First-principles data

FrNiPS₄ (space group No. 140)
functional: r²SCAN+rVV10
energy offset between the first and second valence bands: 0.11 eV

MgTe2 (space group Pnnm)
functional: r²SCAN+rVV10
energy offset between the first and second valence bands: 0.00 eV

LiTl₄I₅ (space group No. 166)
functional: r²SCAN+rVV10
energy offset between the first and second valence bands: 0.42 eV

Sr₃In₂(PO₄)₄ (space group No. 14)
functional: r²SCAN
energy offset between the first and second valence bands: 0.00 eV

Ba₆As₃P (space group No. 14)
functional: r²SCAN+rVV10
energy offset between the first and second valence bands: 0.00 eV

Na₆OSe₂ (space group No. 164)
functional: r²SCAN
energy offset between the first and second valence bands: 0.00 eV

Ba₈SrCa₃W₄O₂₄ (space group No. 2)
functional: r²SCAN
energy offset between the first and second valence bands: 0.00 eV

K₃AuH₄ (space group No. 59)
functional: r²SCAN
energy offset between the first and second valence bands: 0.00 eV

K₃Nd₂ErO₆ (space group No. 12)
functional: r²SCAN
energy offset between the first and second valence bands: 0.00 eV

PbHgCl₄ (space group No. 15)
functional: r²SCAN+rVV10
energy offset between the first and second valence bands: 0.09 eV

BaCa₂Te₃ (space group No. 164)
functional: r²SCAN+rVV10
energy offset between the first and second valence bands: 0.02 eV

CsCdIrBr₆ (space group No. 149)
functional: r²SCAN+rVV10
energy offset between the first and second valence bands: 0.00 eV

CsAlTe3 (space group P21/c)
functional: r²SCAN+rVV10
energy offset between the first and second valence bands: 0.15 eV

Rb2MoSe4 (space group Pnma)
functional: r²SCAN+rVV10
energy offset between the first and second valence bands: 0.00 eV

Sr3GeTe4 (space group Pmn21)
functional: r²SCAN+rVV10
energy offset between the first and second valence bands: 0.00 eV

Ag₃Bi₃TiSe₈ (space group No. 166)
functional: r²SCAN+rVV10
energy offset between the first and second valence bands: 0.31 eV

C₁₂H₁₂N₄O₇ (space group No. 4)
functional: r²SCAN+rVV10
energy offset between the first and second valence bands: 0.00 eV

C₁₃H₂₁BrMgO (space group No. 2)
functional: r²SCAN+rVV10
energy offset between the first and second valence bands: 0.00 eV

Rb3CuTe2 (space group R-3c)
functional: r²SCAN+rVV10
energy offset between the first and second valence bands: 0.00 eV

Li₂MgCdBi₂ (space group No. 115)
functional: r²SCAN+rVV10
energy offset between the first and second valence bands: 0.00 eV

KZnInCl₄ (space group No. 11)
functional: r²SCAN+rVV10
energy offset between the first and second valence bands: 0.00 eV

KScO₂ (space group No. 166)
functional: r²SCAN
energy offset between the first and second valence bands: 0.00 eV

C₁₅H₁₄O₄ (space group No. 2)
functional: r²SCAN+rVV10
energy offset between the first and second valence bands: 0.01 eV

Tl₂Ti₂O₇ (space group No. 12)
functional: r²SCAN
energy offset between the first and second valence bands: 0.17 eV